Q: What does r2SCAN+rVV10 give for a vacuum-separated ZrO2 (111) slab containing 5 cation layers and constructed from the monoclinic structure (space group P21/c) (in-plane lattice relaxed, with areas as cut, bare) (remark: not checked against measurements)?
A: The avg. bond length (cation layer no. 1 from the surface, top/bottom avg.) is 2.108 Å, the avg. bond length (cation layer no. 2 from the surface, top/bottom avg.) is 2.129 Å and the avg. bond length (cation layer no. 3 from the surface, top/bottom avg.) is 2.130 Å.

Q: What does ωB97X-D3(BJ) give for gaseous [(Al(NMe2)3)2]⁺ (doublet, rearranged, cation of: tris(dimethylamido)aluminium dimer)?
A: The zero-point energy is 13.737 eV.

Task: estimate the ωB97M-V//ωB97X-D3(BJ) result for the gas-phase dissociation IrF2(NH2)⁺ → IrF2 + NH2⁺ (remark: not checked against measurements).
Answer: E_diss at 0 K 4.53 eV

Task: estimate the ωB97M-V/C-PCM//B3LYP-D4 result for the aqueous cleavage of the Ge-Si bond of Ge(OSiH3)2(SiH3)-SiH3 (a cluster model of SiGe under its native oxide) by HF (3 further explicit waters, etchant at 1 mol/L, associative path) (remark: this method missed its lab check; in ωB97M-V/SMD it lies below a neighboring minimum, so is no barrier from that side).
Answer: G(TS1) − ΣG(isolated reactants) at 25 °C (Ge–F bond formation and 2 H transfers) 52.3 kJ mol⁻¹